Computed values

Within rev-vdW-DF2, MoCl adsorbed on Si-terminated Mo3Si(110) precovered with 5.9 O per nm² (simulation cell of 1.35 nm² in the surface plane) is found to have a nearest-neighbour Mo_ads–Si_surf distance of 2.41 angstrom, a shortest bond from adsorbate Mo to surface Mo of 2.73 angstrom and a d(Mo–Cl) in the adsorbate of 2.27 angstrom.